Simulation summary

Within r2SCAN+U, Ca3Cu2O4F2 [I4/mmm] is found to have a net moment of 0.0 μB/atom.